Task: estimate the r²SCAN result for cubic AlN [F-43m, No. 216].
Answer: electron effective mass 0.37 m0